{"compound": "a-InGaZnO₄ cooled at a rate of 270 × 10¹² K/s", "system": "O atom (bonded to 2 In, 1 Ga and 1 Zn at 1.94 to 2.24 Å), defect-free, quenched sample 3", "method": "LAK on r²SCAN geometries", "remark": "such values missed their lab check; a learned potential made the glass", "NQCC C_Q for ¹⁷O [MHz]": -1.45}
{"compound": "wurtzite AlN", "system": "nitrogen-germanium pair (Nᵢ–Ge_{Al}), in its lowest form at each charge", "method": "HSE06 hybrid DFT", "remark": "not checked against measurements", "CTL (+1/0) referenced to the valence band edge, cell volume changed hydrostatically by -1.5% [eV]": 1.885, "CTL (+1/0) referenced to the valence band edge, cell volume changed hydrostatically by +1.5% [eV]": 1.936, "ε(+1/0) − E_VBM at -2% biaxial (001) strain [eV]": 1.937, "ε(+1/0) − E_VBM at +2% biaxial (001) strain [eV]": 1.821, "ε(+1/0) − E_VBM for the lowest-energy orientation under [100] uniaxial stress at -1% strain [eV]": 1.906, "ε(+1/0) − E_VBM for the lowest-energy orientation under [100] uniaxial stress at +1% strain [eV]": 1.884}
{"compound": "TiN (100), bare", "system": "reaction Mo(NtBu)2(NMe2)2 → Mo(NtBu)2(NMe2)* + NMe2* (Mo(NtBu)2(NMe2)2 = bis(tert-butylimido)bis(dimethylamido)molybdenum) at a full inhibitor layer of acetic acid (bound by AcOH → C2H3O2* + ½ H2; 5.6 per nm²), less one molecule per cell,, 1.78 nm² cell, gas at 10 Pa", "method": "transition-state theory on rev-vdW-DF2//r²SCAN+rVV10", "remark": "not checked against measurements; a structure isn't fully relaxed; from a constrained structure, not a true saddle; with estimated vibrations", "Arrhenius activation energy of the surface reaction starting from the adsorbed state at 250 °C [eV]": 2.09, "log10(k/s⁻¹) from the adsorbed state at 250 °C": -11.6, "log10(k_rev/s⁻¹) at 250 °C": 3.7, "log₁₀ of the forward reaction rate per surface site (s⁻¹) at 250 °C, back reaction ignored": -19.2}
{"compound": "Cr(CO)₆ adsorbed on the hydroxylated monoclinic ZrO₂ (1̄11) surface (4.5 bridging OH/nm²)", "system": "coverage 0.75 per nm², intact", "method": "r²SCAN+rVV10", "surface deformation energy [eV]": 0.03, "distortion energy of the adsorbate, E_dist,ads [eV]": 0.03, "ΔE_int of the deformed adsorbate and slab [eV]": -0.78, "nonlocal dispersion contribution to the adsorption energy [eV]": -0.43}
{"compound": "amorphous In-Ga-Zn-O (In:Ga:Zn = 2:1:2)", "system": "Ga atom (bonded to 5 O at 1.86 to 2.15 Å), defect-free, quenched sample 2", "method": "r2SCAN meta-GGA", "remark": "such values missed their lab check; a learned potential made the glass", "⁷¹Ga quadrupolar coupling constant C_Q [MHz]": 6.6, "EFG tensor asymmetry": 0.58}
{"compound": "amorphous In-Zn-O with In:Zn = 1:3", "system": "In atom (bonded to 5 O; 3.69 Å from the defect) (the lower in coupling of 2 such) at an O vacancy holding one H (charge -1; as H on metal; the missing O was bonded to 1 In and 3 Zn; nearest metals Zn at 1.5 Å, Zn at 1.7 Å, Zn at 1.8 Å, Zn at 2.6 Å and Zn at 2.9 Å)", "method": "r2SCAN meta-GGA", "remark": "such values missed their lab check, which had only other elements; a learned potential made the glass; metals trap two of the electrons, and in HSE06 such forms are almost never as stable as charge +1", "¹¹⁵In nuclear quadrupole coupling constant (C_Q) [MHz]": -289, "EFG tensor asymmetry": 0.82}
{"compound": "Al(CH₂CHCH₂)(C₂H₅)₂ adsorbed on the Al/Ni termination of NiAl(110)", "method": "rev-vdW-DF2", "remark": "this method missed its lab check", "adsorbate binding energy (negative = attractive) [eV]": -1.49, "formation energy (reference species: Al(s), CH₄(g), H₂(g)) [eV]": 4.67}
{"compound": "gas-phase reaction Sc(OtBu)3 + H2O → Sc(OH)(OtBu)2 + tBuOH", "method": "r²SCAN-D4//PBE0-D3(BJ)", "remark": "not checked against measurements; the saddle lies below the separated products; the reactants first form a complex; the barrier from the reactants' complex may be much higher", "one-step enthalpic barrier at 298 K, measured from the isolated reactants [kJ/mol]": -82.0}
{"compound": "loss of one H atom from adsorbed HCOOH to the Mo(110) surface, leaving COOH* and H*", "method": "optB88-vdW//rev-vdW-DF2", "remark": "the same calculation in rev-vdW-DF2 missed its lab check", "intrinsic activation energy of the surface step, from the adsorbed reactant [eV]": 0.49, "apparent activation barrier, referenced to the gas-phase reactant [eV]": -1.23}
{"compound": "CH2CCHCCH adsorbed on Ni/Si-terminated NiSi(111)", "method": "rev-vdW-DF2", "remark": "this method missed its lab check", "adsorbate binding energy (negative = attractive) [eV]": -4.38, "ΔE_form (ref. CH₄(g) and H₂(g)) [eV]": 4.99}
{"compound": "interstitial C at the metastable form of the coincidence interface of Al-terminated θ-CuAl2(001) with Ta-terminated WC-type TaN(0001)", "system": "most stable site, one solute atom per 1.08 nm², matched at 3:15 surface cells, rotated by 15°, TaN strained by 0.1% and -3.7%", "method": "r2SCAN meta-GGA", "remark": "an idealized interface, with no sites tried inside the TaN; the clean interface may be only metastable", "distance between the carbon solute and its closest aluminum neighbor [Å]": 2.01, "Voronoi cell volume of the C solute [Å^3]": 10.2}
{"compound": "RhSi", "space_group": "Pnma", "system": "V_Rh–O complex, O next to 3 Si", "method": "r2SCAN meta-GGA", "lowest of the three local vibrational mode energies of O (host atoms fixed) [meV]": 51, "O LVM energy (middle of 3 modes, fixed host) [meV]": 65, "highest O vibrational frequency ħω in the rigid-lattice approximation [meV]": 73}
{"compound": "gas-phase reaction ZnMe(NEtMe) → ZnMe(NHMe) + C2H4", "method": "r²SCAN-D4//PBE0-D3(BJ)", "remark": "not checked against measurements", "ΔH_298K for the reaction [kJ/mol]": 90.3}
{"compound": "amorphous In-Zn-O with In:Zn = 5:1", "system": "O atom (bonded to 4 In; 3.26 Å from the defect) at interstitial H (charge -1; as a hydroxyl; nearest metals Zn at 2.4 Å, Zn at 2.5 Å, In at 2.7 Å, In at 2.7 Å and In at 3.5 Å)", "method": "LAK on r²SCAN geometries", "remark": "such values missed their lab check; a learned potential made the glass; it may ionize in a larger cell; metals trap two of the electrons, and in HSE06 such forms are almost never as stable as charge +1; includes a lasting rearrangement of the glass", "NQCC C_Q for ¹⁷O [MHz]": -2.71}
{"compound": "aqueous conversion of [Ni(C2H2O2S)(H2O)4] (octahedral, triplet, ligand bound by 1 carboxyl O and 1 thiol S) to [Ni(C2H2O2S)(H2O)3] (trigonal bipyramidal, triplet, ligand bound by 1 carboxyl O and 1 thiol S)", "system": "balanced by liquid water; ligand, in any protonation state: thioglycolate", "method": "LC-ωPBE-D3(BJ)/SMD//B3LYP-D4 with no outer waters", "remark": "not checked against measurements", "standard free energy change ΔG° at 25 °C [kJ/mol]": 0.9}
{"compound": "SiO₂(101) (α-cristobalite, OSiMe3: 2.4 nm⁻², OH: 2.4 nm⁻²)", "system": "C atom (in a molecule with no bond to the surface; bonded to H and 2 O) of intact adsorbed HCOOH, coverage 0.61 per nm²", "method": "PBEsol ΔSCF on r²SCAN+rVV10 geometries", "remark": "not checked against measurements; one of several forms of this termination; at best metastable, as a reacted form is lower; less sure, as electrons probably drifted into a level that the hole pulls down", "C 1s core-level binding energy shift ΔEB referenced to C coordinated by H and 2 O in the free HCOOH molecule [eV]": -1.42}
{"compound": "diamond cubic Si", "space_group": "Fd3̄m", "system": "rhenium at an interstitial site, charge -1, spin 1, about Td symmetry, nucleus: Si with 4 Si at 2.31 to 2.35 Å, 4.76 Å from the atom with the most spin, mean of 4 alike", "method": "HSE06 hybrid DFT", "remark": "sensitive to the k-mesh; the isotropic part lacks core polarization", "²⁹Si principal hyperfine coupling constant (smallest in magnitude) [MHz]": 7.05, "²⁹Si hyperfine parameter A2 (principal values ordered by magnitude) [MHz]": 7.05, "²⁹Si HF tensor principal value Aii (largest in magnitude) [MHz]": 8.20}
{"compound": "SnO₂ (P42/mnm) heavily doped with Sb to 1.7×10²¹ cm⁻³ (6.25% substitution of Sn)", "system": "periodic array of neutral dopants, at the undoped r2SCAN lattice, no spin-orbit coupling", "method": "TASK on r²SCAN geometries", "remark": "not checked against measurements", "rms electron–defect scattering matrix element of the dopant multiplied by supercell volume Ω, for q = 0.82 Å⁻¹ at 1.90 eV from the conduction band edge [eV Å³]": 120}
{"compound": "BaCu₈P₄", "space_group": "I4/m", "system": "r2SCAN structure", "method": "r²SCAN + Boltzmann transport with a constant mean free path", "remark": "not checked against measurements", "transverse Lorentz-force magnetoresistance Δρ/ρ (mean over three axes, B × MFP = 100 T nm) [%]": 2.5, "transverse Lorentz-force magnetoresistance Δρ/ρ (mean over three axes, B × MFP = 1000 T nm) [%]": 50, "longitudinal Lorentz-force magnetoresistance Δρ/ρ0 (three-axis mean, B × mean free path = 100 T nm) [%]": 1.3, "longitudinal Lorentz-force magnetoresistance Δρ/ρ0 (three-axis mean, B × mean free path = 1000 T nm) [%]": 23}
{"compound": "cleavage of the Si–N bond of the silicon nitride cluster model Si(OH)₃-N(SiH₃)₂ by H₃PO₄ in aqueous solution", "system": "3 further explicit waters, etchant at 1 mol/L, associative path", "method": "LC-ωPBE-D3(BJ)/SMD//B3LYP-D4", "remark": "this method missed its lab check", "Gibbs free energy of the reactant complex relative to the separated reactants at 25 °C [kJ/mol]": 33.0, "activation free energy from the separated reactants to the first transition state (Si–O bond formation) at 25 °C [kJ/mol]": 75.2, "Gibbs free energy change for forming the intermediate adduct from the separated reactants at 25 °C [kJ/mol]": 31.2, "ΔG_TS2 relative to the free reactants (Si-N breaking, T = 25 °C) [kJ/mol]": 34.8, "G_rel of the product complex (25 °C, reference: infinitely separated reactants) [kJ/mol]": -4.2}
{"compound": "polar orthorhombic (Pca21) HfO2 with Al on 3.12% of the cation sites and Nb on 3.12% of the cation sites", "system": "stress-free, one quasi-random Hf30AlNbO64 cell", "method": "r²SCAN+rVV10", "ECN(O)": 3.4, "average bond distance of O to its bonded neighbors [Å]": 2.118}
{"compound": "wurtzite AlN co-doped with Zn (8.33% of cation sites) and V (4.17% of cation sites)", "system": "stress-free, one quasi-random Al42Zn4V2N48 cell, uniform polarization reversal through the layered hexagonal structure", "method": "DFT-LDA", "remark": "the same calculation in r2SCAN+rVV10 missed its lab check; real films switch at far lower fields", "Ec,int from the path's maximum slope, forward direction [MV/cm]": 25.5, "intrinsic coercive field from the maximum slope of the switching path, backward [MV/cm]": 25.3}
{"compound": "reaction SiFClBrI(g) → SiFClI(g) + Br(g)", "method": "r²SCAN-D4//ωB97X-D3(BJ)", "remark": "not checked against measurements", "0 K bond dissociation energy [eV]": 3.82}
{"compound": "GaN, layered hexagonal, buckling suppressed by constraint, B dopant on 16.7% of cation sites", "system": "clamped to the wurtzite phase's (0001) plane at +3% biaxial strain, one quasi-random Ga40B8N48 cell", "method": "r²SCAN+rVV10", "remark": "not checked against measurements", "cell length a [Å]": 3.162, "c-axis length [Å]": 5.030}
{"compound": "thermal ALD of MoSi₂ on Si-terminated tetragonal MoSi₂(112) using Mo(PF₃)₆ and then Si₂H₆", "system": "doses: 10 Pa for 2 s then 100 Pa for 10 s, with 5 s purges", "method": "a mean-field microkinetic model on r²SCAN+rVV10//rev-vdW-DF2 (worse than guessing on published processes)", "remark": "this model missed its lab check; saturation is unsure, as dense layers rebuild the surface; no growth of MoSi2; that may be false, as this functional puts deposition too far uphill", "net growth per cycle (GPC) of Mo at 400 °C [atoms/nm²]": 0.00, "net growth per cycle (GPC) of Si at 400 °C [atoms/nm²]": 0.00}
{"compound": "H_i in a-In-Ga-Zn-O (In:Ga:Zn = 1:3:6)", "system": "charge -1, with H bonded to Zn at 1.56 Å, and 2.62 Å from the nearest O", "method": "r2SCAN meta-GGA", "remark": "a learned potential made the glass; this method's wavenumbers just missed their lab check", "maximum harmonic vibrational wavenumber of H [cm-1]": 1759, "H Bader charge [e]": -0.41}
{"compound": "gaseous Si(SiH3)F3⁻", "system": "doublet, anion of: trifluoro(silyl)silane", "method": "ωB97X-D3(BJ)", "remark": "the ion is at best metastable", "zero-point vibrational energy (ZPVE) [eV]": 0.856, "lowest normal-mode frequency (harmonic) [cm-1]": 100, "maximum harmonic wavenumber ν̃_max [cm-1]": 2131}
{"compound": "bare monoclinic HfO2(-111)", "system": "reaction Hf(CF3COO)4* + 4 H* (on O) → Hf vacancy holding 4 H + Hf(CF3COO)4(g) at a top Hf atom (originally bonded to 6 O), 1.31 nm² cell", "method": "RPBE//r²SCAN+rVV10", "remark": "not checked against measurements; a state may be metastable", "energy cost of releasing the etch product from the surface into the gas phase [eV]": 1.26}
{"compound": "NiSi₂", "space_group": "Fm3̄m", "system": "unsupported (111) film with a thickness of 1.24 nm, made, 12 atomic layers, both faces Si-terminated and cut 0.78 Å above the next Ni layer, with 8 O atoms/nm² adsorbed in an ordered layer on the top face", "method": "PBEsol on rescaled r²SCAN geometries", "electronic density of states D(EF) per atom of the conducting material [states/(eV atom)]": 0.306}
{"compound": "splitting of In(OH)F(H₂O)-OIn(OH)₂(H₂O) (In₂O₃ model cluster) at the In–O bond by H₂O₂ (its O–O bond remaining unbroken) under aqueous conditions", "system": "3 further explicit waters, etchant at 1 mol/L, a path on which the metal first binds the new group", "method": "ωB97M-V/SMD//B3LYP-D4", "remark": "this method missed its lab check; the metal has fewer neighbors than in many solids, so may react far more easily than its film; the metal may hold too few waters; ωB97M-V's barriers on metals are below measured ones; forms with a further bridge, which can be much lower, were left out", "gas-phase electronic contribution to the activation free energy at 25 °C [kJ/mol]": 11.1, "solvation contribution to the Gibbs free energy of activation (implicit solvent, 25 °C) [kJ/mol]": 46.4, "ΔZPE term of the free-energy barrier ΔG‡ at 25 °C [kJ/mol]": -4.9, "thermal enthalpy term in the activation free energy at 25 °C [kJ/mol]": -1.8, "contribution of the entropy of activation to ΔG‡ at 25 °C (−TΔS‡) [kJ/mol]": 2.6}
{"compound": "O-site vacancy in amorphous quaternary In–Ga–Zn–O, In:Ga:Zn = 3:2:1", "system": "174-atom sample no. 2", "method": "DD-PBE0", "remark": "a learned potential made the glass; not checked against measurements; the highest saddle's energy is only estimated; corrected for the glass's own relaxation", "long-range Em from the lowest-energy site in the +2 charge state [eV]": 1.49}
{"compound": "Σ5 (790)/(11 -3 0)[001] asymmetric tilt grain boundary in bcc W", "method": "r2SCAN meta-GGA", "remark": "this method missed its lab check", "excess energy of the grain boundary per unit area [J m⁻²]": 2.915, "excess volume per unit interface area [Å]": 0.32}